| crystal | space group | case | theory | result |
|---|---|---|---|---|
| cubic CaPb$_3$F$_8$ | Pm$\bar{3}$m, cubic | - | DFT (r2SCAN) | transverse wave speed c$_T$ in a polycrystalline solid 2.033 km s⁻¹; Debye characteristic temperature from elastic data 268.1 K |
| GeSb4Se7 | P-3m1 | +4.5% shear strain between [1-100] and [0001] | hybrid DFT (HSE06) | computed band gap 0.36 eV |
| tetragonal LaAu$_2$Zn$_2$ | I4/mmm, tetragonal | ε_[001] = +1.5%, uniaxial | WC | D(E) averaged from about 0.2 eV below to about 0.2 eV above E$_F$ 0.560 states/eV per atom; strain energy 0.214 meV/atom; σ (uniaxial, tension positive) 0.599 GPa |
| trigonal RbLiSnCl$_6$ | P312, trigonal | - | DFT (r2SCAN) | min. optical phonon freq. at Γ (imag. as negative) 49.83 1/cm; ⟨ε$_∞$⟩ 2.540; long-wavelength refractive index n$_∞$ averaged over polarisation directions 1.594; Δn (n$_e$ − n$_o$) -0.073 |